First-principles data

r2SCAN predicts that Mg2ScSn (space group P4/mmm) (at 2 GPa) has a lowest zone-centre optic mode frequency (negative when imaginary) of 149.7 cm^-1.
M06-SX gives trigonal Na2SnAs2 (space group P-3m1) a computed energy band gap of 0.0 eV.
PET-OMat-S (machine-learned potential) gives cubic Ta3CrRu4 (space group Im-3m) a G_VRH of 51.06 GPa, an E_VRH of 142.4 GPa, an elastic stiffness coefficient c11 of 251.8 GPa, an elastic stiffness coefficient c12 of 212.5 GPa, an elastic stiffness coefficient c44 of 94.66 GPa and a ν_VRH of 0.395.
PET-OMAD-S (machine-learned potential) predicts that rhombohedral In3Ga2AsSb4 (space group R3m) (under uniaxial strain of -1.5% in the [0001] direction) has a mean atomic volume of 31 A^3/atom.
vdW-DF-cx gives rhombohedral RbLi2SbBr6 (space group R-3) (+1.6% biaxial strain parallel to (0001), zero out-of-plane strain) an E_strained − E_unstrained of 2.277 meV/atom and a mean in-plane stress σ∥ (positive = tensile) of 0.672 GPa.
PET-OMat-S+D3(BJ) (machine-learned potential) gives monoclinic Hf2Sn2Se5S3 (space group Cm) a mean atomic volume of 24 A^3/atom.
LDA predicts that tetragonal CsBaCl3 (space group P4/mbm) has a computed energy band gap of 4.5 eV.
BLYP gives rhombohedral VB3 (space group R-3m) (with the lattice vectors of WB3) a DOS within ~0.2 eV of EF of 0.527 states/eV per atom.